First-principles data

Crystal; System; Functional; Remark; Result
the reaction Al(CH3)Cl2* → AlCl2* + CH3* on Al-terminated RuAl(100); -; harmonic transition-state theory on optB88-vdW//rev-vdW-DF2; the same calculation in rev-vdW-DF2 missed its lab check on barriers; "200 °C forward rate constant, log10(k/s⁻¹) 2.7; 300 °C forward rate constant, log10(k/s⁻¹) 4.5; 400 °C forward rate constant, log10(k/s⁻¹) 5.8; log10 of the reverse rate coefficient in s⁻¹ per surface site at 300 °C, for unit coverages of the reacting species 9.6; log10 of the reactive sticking coefficient at 300 °C 0.0"
the reaction CH3C(CH)CH3* → CH3C(C)CH3* + H* on Ru(0001); -; harmonic transition-state theory on optB88-vdW//rev-vdW-DF2; the same calculation in rev-vdW-DF2 missed its lab check on barriers; "200 °C forward rate constant, log10(k/s⁻¹) 12.6; 300 °C forward rate constant, log10(k/s⁻¹) 12.8; 400 °C forward rate constant, log10(k/s⁻¹) 12.9; log10 of the reverse rate coefficient in s⁻¹ per surface site at 300 °C, for unit coverages of the reacting species 7.5"
the reaction MoCl5* + Si* → MoCl4* + SiCl* on Si-terminated tetragonal MoSi2(112); -; harmonic transition-state theory on optB88-vdW//rev-vdW-DF2; "the same calculation in rev-vdW-DF2 missed its lab check on barriers; the surface itself rearranges; a lower path, on which other bonds change too, may exist; further bonds break past the saddle"; "log10 of the site-normalized forward rate constant in s⁻¹ at unit coverages, 200 °C 5.2; log10 of the site-normalized forward rate constant in s⁻¹ at unit coverages, 300 °C 6.6; log10 of the site-normalized forward rate constant in s⁻¹ at unit coverages, 400 °C 7.6; log10 of the reverse rate coefficient in s⁻¹ per surface site at 300 °C, for unit coverages of the reacting species 5.9"
reaction MoH2Cp2* + H* → MoH2(Cp)* + CpH* on Mo(110) precovered with 4.6 H per nm²; surface cell area 1.75 nm²; harmonic transition-state theory on rev-vdW-DF2; "this method missed its lab check on clean surfaces' barriers; the barrier may be too low, as DFT didn't follow the whole path; DFT didn't follow the whole path; may be too fast, as any rise to the separated fragments isn't counted"; "log10 of the site-normalized forward rate constant in s⁻¹ at unit coverages, 200 °C -0.1; log10 of the site-normalized forward rate constant in s⁻¹ at unit coverages, 300 °C 2.2; log10 of the site-normalized forward rate constant in s⁻¹ at unit coverages, 400 °C 3.8"